Crystal, Space group, System, Theory, Remark, Result
lanthanum monoxide, Fm-3m, -, DFT-r2SCAN, doubtful, D(E) averaged from about 0.4 eV below to about 0.4 eV above EF 0.417 states/eV per atom
MoTaN2, P-6, -, DFT-PBEsol, -, D(E) averaged from about 0.4 eV below to about 0.4 eV above EF 0.467 states/eV per atom; G_Hill 126.1 GPa; E_VRH 334.8 GPa; elastic constant C11 458.3 GPa; elastic constant C12 277.1 GPa; elastic constant C13 197.5 GPa
La6Te4SO, C2/m, -, DFT-r2SCAN, -, D(E) averaged from about 0.4 eV below to about 0.4 eV above EF 0.573 states/eV per atom
Zr2VMn, R-3m, -, optB86b-vdW, -, D(E) averaged from about 0.4 eV below to about 0.4 eV above EF 1.259 states/eV per atom; largest atomic spin magnetic moment 1.770 μB
CdZn2Ir3Sr6, Cm, -, DFT-HSE06, -, D(E) averaged from about 0.4 eV below to about 0.4 eV above EF 0.513 states/eV per atom; ΔH_mix relative to Sr2IrZn (R3m) and Sr2IrCd (R3m) 0.017 meV atom⁻¹
V4SiS8, F-43m, on the lattice of V4SiSe8, rMS-RPBEl, -, D(E) averaged from about 0.4 eV below to about 0.4 eV above EF 0.295 states/eV per atom; spin polarisation in the vicinity of the Fermi level -77.72 %; largest atomic spin magnetic moment 1.052 μB
SrRu2SiAs, I4mm, -, DFT-HSE06, -, D(E) averaged from about 0.4 eV below to about 0.4 eV above EF 0.350 states/eV per atom
Pd4Ru3CoSi4, I-42m, -, DFT-HSE06, -, D(E) averaged from about 0.4 eV below to about 0.4 eV above EF 0.370 states/eV per atom; spin polarisation in the vicinity of the Fermi level -22.83 %; largest atomic spin magnetic moment 2.070 μB
Nb3CoIr2Al6, Cmmm, -, DFT (LDA), -, D(E) averaged from about 0.4 eV below to about 0.4 eV above EF 0.391 states/eV per atom
Pt2ScYMg, F222, -, DFT-PBEsol, -, D(E) averaged from about 0.4 eV below to about 0.4 eV above EF 0.670 states/eV per atom; ω_max(Γ) of the simulation cell 357.4 1/cm
PtNiRu2O8, Immm, -, DFT-r2SCAN, -, D(E) averaged from about 0.4 eV below to about 0.4 eV above EF 0.450 states/eV per atom; spin polarisation in the vicinity of the Fermi level 13.53 %; largest atomic spin magnetic moment 1.513 μB
CuAsSe, Pnma, -, DFT (LDA), -, D(E) averaged from about 0.4 eV below to about 0.4 eV above EF 0.144 states/eV per atom